At the rev-vdW-DF2 level, Sc2HfTe4 [Cmmm] (+2% biaxial strain in the (001) plane) shows a D(E) averaged from about 0.2 eV below to about 0.2 eV above EF of 0.628 states/eV per atom, a strain energy Es of 7.616 meV/atom and a direction-averaged in-plane stress σip (positive for tension) of 2.066 GPa.
According to DFT (LDA), TaN [P-62m] has a D(E) averaged from about 0.2 eV below to about 0.2 eV above EF of 0.103 states/eV per atom.
At the OFR2 level, BaPdPbSi2 [I4mm] shows a D(E) averaged from about 0.2 eV below to about 0.2 eV above EF of 0.378 states/eV per atom.
According to DFT-PBEsol, Pt2Pd2Hg [Immm] has a D(E) averaged from about 0.2 eV below to about 0.2 eV above EF of 1.189 states/eV per atom, a modulus of rigidity (Hill average) of 51.10 GPa, an E_Hill of 141.7 GPa, a Poisson's ratio from the Hill-averaged bulk and shear moduli of 0.387, a longitudinal sound velocity vl (polycrystalline) of 4.028 km s⁻¹ and an isotropic aggregate VS of 1.732 km s⁻¹.
According to DFT-PBEsol, ordered Sn0.2Ge0.8 [Imma] (+1.2% biaxial strain parallel to (100)) has a D(E) averaged from about 0.2 eV below to about 0.2 eV above EF of 0.078 states/eV per atom, a strain energy Es of 2.701 meV/atom and a direction-averaged in-plane stress σip (positive for tension) of 1.406 GPa.
According to rVV10, TiNbSe4 [P2/m] has a D(E) averaged from about 0.2 eV below to about 0.2 eV above EF of 0.541 states/eV per atom, a modulus of rigidity (Hill average) of 26.04 GPa, an E_Hill of 64.66 GPa and a Poisson's ratio from the Hill-averaged bulk and shear moduli of 0.241.
According to WC, Ca2LaS3 [P-3m1] has a D(E) averaged from about 0.2 eV below to about 0.2 eV above EF of 0.285 states/eV per atom.
At the rMS-RPBEl level, Si4GePt3 [R3] shows a D(E) averaged from about 0.2 eV below to about 0.2 eV above EF of 0.299 states/eV per atom.
At the HISS level, BaCuGa [P4/nmm] shows a D(E) averaged from about 0.2 eV below to about 0.2 eV above EF of 0.591 states/eV per atom.
At the LDA (VWN) level, TaWAs2 [Imm2] (lattice parameters set to TaNbAs2 values) shows a D(E) averaged from about 0.2 eV below to about 0.2 eV above EF of 0.407 states/eV per atom and an average Fermi velocity of 4.401 10⁵ m/s.
At the r²SCAN+SOC level, Cu2HgGeS2Te2 [Fmm2] shows a D(E) averaged from about 0.2 eV below to about 0.2 eV above EF of 0.058 states/eV per atom.
According to DFT-r2SCAN, InSb [I4/m] has a D(E) averaged from about 0.2 eV below to about 0.2 eV above EF of 0.472 states/eV per atom.